1. C5H10NO2⁺ in water, singlet, protonated at amine N and carboxyl O; ligand, in any protonation state: L-prolinate: B3LYP-D4/C-PCM with no outer waters O-H bond length of the most positive H 0.978 Å, zero-point energy 415.8 kJ/mol
2. an antiparallel bilayer of ZrSe2 sliding from AbC AcB to AbC BaC stacking, under a vertical pressure of 4 GPa, sites lettered from the bottom, anions in capitals: LDA (remark: not checked against measurements) 2D elastic constant C11 of one layer 70.2 N/m, 2D elastic constant C12 of one layer 13.5 N/m
3. N dopant at the O site of amorphous In-Ga-O with cation ratio In:Ga = 1:1, at an O site originally bonded to In at 2.05 Å, In at 2.06 Å, In at 2.09 Å: HSE06 (relaxed in HSE06) (remark: a learned potential made the glass; not checked against measurements, and a related check on crystals missed; one site in one model) reaction energy of filling the O vacancy (negative if favourable) (from ½N2, charge 0 when empty and -1 when filled, Fermi level at the conduction band minimum) 1.15 eV, reaction energy of filling the O vacancy (negative if favourable) (from ½N2, charge +2 when empty and -1 when filled, Fermi level at the conduction band minimum) -0.12 eV
4. a 5-atom Rh cluster on α-cristobalite SiO2(101) with 4.9 F per nm², unreacted with the surface: r²SCAN+rVV10 (remark: this method missed its lab check; rests on an intact structure that is metastable against reacting with the surface) energy of the heaped or upright form less the flat-lying form -1.52 eV
5. β-Ga2O3 (C2/m) with Nb on 2.5% of the Ga sites (9.5×10²⁰ cm⁻³), periodic array of neutral dopants, site beside 6 O, at the undoped r2SCAN lattice, site symmetry m, no spin-orbit coupling: r2SCAN (remark: not checked against measurements) calculated band gap of the undoped host 2.964 eV
6. amorphous Al2O3 with 7.2 OH per nm², reaction O-[C4H12NSi]* + MoOCl4 → O-MoCl4(O[C4H12NSi])* at a full inhibitor layer of bis(dimethylamino)dimethylsilane (bound by SiMe2(NMe2)2 + H* → SiC4H12N* + C2H7N; 1.8 per nm²), 1.11 nm² cell: HSE06-D3(BJ)//r²SCAN+rVV10 (remark: not checked against measurements; from a constrained structure, not a true saddle; one patch of a glass that a learned potential made; the slab has a lower form) transition-state energy (relative to the separated reactants) 0.92 eV
7. Ru (space group P63/mmc), Ti on Ru's site at the coherent twin boundary on (10-12): r2SCAN Bader charge of Ti (on the tighter site in the fault plane) 1.40 e, distance from Ti to its nearest atom (on the tighter site in the fault plane) 2.521 Å, Bader charge of Ti (far from the fault) 1.45 e, distance from Ti to its nearest atom (far from the fault) 2.654 Å, relaxation volume (far from the fault) 1.8 Å³
8. oxygen vacancy in amorphous indium–zinc oxide (In:Zn atomic ratio 1:5), 150-atom sample no. 3, Fermi level at the conduction band minimum, against ½O2: DD-PBE0 (remark: a learned potential made the glass; not checked against measurements) formation energy at the most stable site (charge 0) 2.67 eV
9. monoclinic HfO2 (space group P21/c, No. 14), vacancy-N pair (V_O–N_O), charge 0, spin 1/2, on the O site with 4 Hf at a mean 2.20 Å and the O site with 3 Hf at a mean 2.08 Å, about C1 symmetry, nucleus: O with 3 Hf at 2.05 to 2.12 Å, 3.62 Å from the atom with the most spin: r²SCAN on HSE06 geometries (remark: in a test radical the isotropic part was over 25% off the all-electron value) isotropic ¹⁷O hyperfine coupling a -13.0 MHz, axial ¹⁷O hyperfine coupling b (A∥ = a + 2b) -3.36 MHz
10. amorphous InGaZnO4 of low density (5.53 g/cm³), O atom (neighbours Ga at 1.88 Å (which has 4 O), Zn at 2.02 Å (4 O), Zn at 2.04 Å (4 O), In at 2.23 Å (3 O); 4.66 Å from the defect) at an O vacancy holding one H (charge 0; as H on metal; the missing O was bonded to 3 In and 1 Ga; nearest metals Ga at 1.9 Å, In at 2.6 Å, In at 2.6 Å, In at 3.2 Å and Ga at 3.2 Å): r2SCAN (remark: a learned potential made the glass; this form is never the stable one in HSE06) net s spin on the atom (in its PAW sphere) 0.006 electrons, net p spin on the atom (in its PAW sphere) 0.069 electrons
11. pristine Pt(111), reaction Ru(tmm)(CO)3 → C7H5O3Ru* + H* (by C-H scission; Ru(tmm)(CO)3 = tricarbonyl(trimethylenemethane)ruthenium) at a full inhibitor layer of butanethiol (bound by BuSH → C4H9S* + ½ H2; 5.4 per nm²), less one molecule per cell,, 1.67 nm² cell: optB88-vdW//r²SCAN+rVV10 (remark: not checked against measurements) reaction energy (from the separated reactants to the adsorbed products) 0.30 eV
12. amorphous Si3N4 with 4.3 NH2 and 4.3 NH per nm², reaction N-H* + MoCl5 → N-MoCl4* + HCl at a full inhibitor layer of 2,2,6,6-tetramethyl-3,5-heptanedione (enol) (bound by Hthd + NH2* → C11H19O2* + NH3; 1.7 per nm²), 1.16 nm² cell, gas at 10 Pa: transition-state theory on rev-vdW-DF2//r²SCAN+rVV10 (remark: not checked against measurements; a higher saddle may lie on the way; from a constrained structure, not a true saddle; its edge-sharing tetrahedra may be unusually reactive; one patch of a glass that a learned potential made; the by-product is still bonded; the slab has a lower form; with estimated vibrations) log10 of the reverse rate constant in s⁻¹ (400 °C) 11.2
13. wet-etch step in which HF in water breaks the Y-O bond of the Y2O3 cluster model Y(OH)F(H2O)-OY(OH)2(H2O), 3 further explicit waters, etchant at 1 mol/L, an alternative to the lowest path found, a path on which the metal first binds the new group: ωB97M-V/SMD//B3LYP-D4 (remark: this method missed its lab check; the metal has fewer neighbors than in many solids, so may react far more easily than its film; the metal may hold too few waters; ωB97M-V's barriers on metals are below measured ones; forms with a further bridge, which can be much lower, were left out) Gibbs energy barrier at 25 °C (largest rise from the reactants or any minimum reached first) 59.9 kJ/mol
14. Mg replacing In near the interface of an amorphous Al2O3 layer on amorphous In3GaZn2O8, 2.4 Å into the amorphous In3GaZn2O8 from interface 1: HISS (remark: one site in one model; a metastable level in HSE06; the glass itself may hold the carrier; includes a wider rearrangement of the stack; the same calculation in HSE06 missed its lab check) transition level above valence band of amorphous In3GaZn2O8 (+1/0) 2.48 eV
15. B2 NiAl, Sn dopant on a Ni site: RPBE (remark: not checked against measurements) relaxation volume 15.9 Å³, slope of the formation energy with tensile biaxial strain in the (001) plane -102 meV/%, slope of the formation energy with tensile strain under uniaxial stress along [100] -31 meV/%
16. isolated neutral N–Y diatomic system, lowest electronic state found, spin-unrestricted: scalar-relativistic r²SCAN net number of unpaired spins (0.45 Å apart) 2, net number of unpaired spins (0.5 Å apart) 2, net number of unpaired spins (0.6 Å apart) 2, net number of unpaired spins (0.7 Å apart) 2, net number of unpaired spins (0.8 Å apart) 2, net number of unpaired spins (0.9 Å apart) 0.00
17. polar o-Hf0.5Zr0.5O2 with 3.12% of the cations replaced by Mg and 1.56% of the O sites left vacant as compensation, stress-free, one quasi-random Zr16Hf15MgO63 cell: r²SCAN+rVV10 (remark: not checked against measurements) Hill bulk modulus 214 GPa, Hill shear modulus 108 GPa
18. YAu2Si2 (space group I4/mmm): r²SCAN with spin–orbit coupling + Boltzmann transport (remark: the same calculation in r2SCAN missed its lab check) phonon-limited resistivity at 673 K (along a) 47.3 μΩ cm, phonon-limited resistivity at 673 K (along c) 45.0 μΩ cm, phonon-limited resistivity at 673 K (averaged over directions) 46.5 μΩ cm
19. pristine Mo(110), MoCl5 adsorbed on a full inhibitor layer of butanal (bound by butanal → C4H7O* + ½ H2; 5.9 per nm²), 1.54 nm² cell: transition-state theory on rev-vdW-DF2//r²SCAN+rVV10 (remark: not checked against measurements; each molecule is taken to wait as the bound ion; it binds more strongly between the inhibitors; the adsorbed precursor is ionized, so this holds only at about one per cell; with estimated vibrations) Arrhenius activation energy of molecular desorption (400 °C) 1.19 eV, log10 of the rate constant of molecular desorption in s⁻¹ (250 °C) 5.4, log10 of the rate constant of molecular desorption in s⁻¹ (400 °C) 7.9, log10 of the rate constant of molecular desorption in s⁻¹ (550 °C) 9.5
20. the gas-phase dissociative electron attachment e⁻ + SiH3(NEtMe) → SiH2(NEtMe) + H⁻: B2GP-PLYP-D3(BJ)//ωB97X-D3(BJ) (remark: not checked against measurements) thermochemical threshold energy at 0 K 3.18 eV
21. polar orthorhombic (Pca21) ZrO2 with Ge on 6.25% of the cation sites, (001) film at +1% biaxial strain, one quasi-random Zr30Ge2O64 cell: PBEsol (remark: not checked against measurements) mean static permittivity (at fixed strain) 29.2, static permittivity normal to the film (at fixed strain) 32.2, mean optical permittivity 5.45, static permittivity along the long axis a (at fixed strain) 22.0, static permittivity along b (at fixed strain) 33.4, static permittivity along the polar axis c (at fixed strain) 32.2
22. amorphous In-Ga-Zn oxide (In:Ga:Zn = 2:1:1), mean spectrum of 8 random O atoms, defect-free, quenched sample 2, 1 eV broadening, energy scale calibrated to ZnO's measured peak: r²SCAN with a full core hole (remark: not checked against measurements; a learned potential made the glass) peak cross-section of the O K-edge absorption (1st of 2 peaks) 0.88 Mb, peak cross-section of the O K-edge absorption (2nd of 2 peaks) 0.76 Mb
23. polar o-ZrO2 with 3.12% of the cations replaced by Ca and 1.56% of the O sites left vacant as compensation, (111) film at +1% biaxial strain, one quasi-random Zr31CaO63 cell, uniform polarization reversal with the polar and spacer layers swapping roles: r²SCAN+rVV10 volume per cation site (at the transition state) 34.34 Å³, calculated band gap (at the transition state) 4.19 eV
24. monolayer WS2 supported by a polar CuInP2S6 monolayer, 2×2 on 1×1 cells, the polar layer strained to fit, the polar layer's dipole away from WS2, which lies on its side without the Cu: optB86b-vdW (remark: not checked against measurements) interlayer binding energy 19.34 meV/Å², interlayer spacing between the facing atomic planes 3.270 Å, electrostatic potential step (vacuum above minus below) -0.415 V